DFT results

1. third transition state in the aqueous cleavage of the Ta-N bond of TaO(OH)2-NHTaO(OH)2 (a cluster model of the oxidised surface of a nitride of Ta) by HO2⁻ (keeping its O-O bond), 3 further explicit waters, etchant at 1 mol/L, a path on which the metal first binds the new group; at this point: H transfer: B3LYP-D4/C-PCM Ta-N distance (bond to the leaving group) 2.245 Å, magnitude of the imaginary frequency 152 cm-1